Computed values

Substitutional Sc in diamond cubic silicon [Fd3̄m] (charge 0, spin 1/2, about Cs symmetry) was studied in r2SCAN on HSE06 geometries (remark: sensitive to the k-mesh), where its spin population summed over all Sc atoms equals 0.19 electrons and its spin population summed over all Si atoms equals 0.81 electrons.